## GaAl4N2P3 (R3m), -1.6% biaxial strain in the (10-10) plane
r²SCAN results
lattice parameter c: 43.47 Å
density: 3.099 g cm⁻³
mean NN distance: 2.085 Å
minimum first-shell coordination distance d_min of N: 1.851 Å
longest center-to-vertex distance in the N coordination polyhedron: 2.183 Å
strain perpendicular to the (10-10) plane: 1.310 %

## RuPt2AgCu4 (R-3m), +0.5% biaxial strain in the (11-20) plane
GGA-PBEsol results
lattice parameter c: 20.69 Å
density: 13.34 g cm⁻³
mean NN distance: 2.559 Å
minimum first-shell coordination distance d_min of Pt: 2.540 Å
longest center-to-vertex distance in the Pt coordination polyhedron: 3.022 Å
strain perpendicular to the (11-20) plane: -0.429 %

## BaRh2Sn (P63/mmc), -3% biaxial strain in the (10-10) plane
r²SCAN results
lattice parameter c: 10.86 Å
density: 7.899 g cm⁻³
mean NN distance: 2.750 Å
minimum first-shell coordination distance d_min of Ba: 3.117 Å
longest center-to-vertex distance in the Ba coordination polyhedron: 3.117 Å
strain perpendicular to the (10-10) plane: 1.952 %

## BiSn2LaO6 (No. 148), +1% uniaxial strain along [11-20]
r²SCAN results
lattice parameter c: 13.99 Å
density: 6.766 g cm⁻³
mean NN distance: 2.173 Å
minimum first-shell coordination distance d_min of Sn: 2.224 Å
longest center-to-vertex distance in the Sn coordination polyhedron: 2.247 Å
mean transverse strain ε_trans: -0.361 %